First-principles data

crystal	symmetry	case	theory	result
monoclinic MnFeO(PO₄)	C2/c	-	r2SCAN+U	theoretical least direct gap 0.34 eV
monoclinic Ba₂SnO₃	P2₁/c	-	r2SCAN+rVV10	theoretical least direct gap 2.69 eV
monoclinic PdTi₂O₆	P2₁/c	non-spin-polarized	r2SCAN	theoretical least direct gap 0.67 eV
hexagonal RbCuGe₂Te₃	P6₃/m	-	HSE06	theoretical least direct gap 0.73 eV; theoretical band gap with spin-orbit coupling 0.73 eV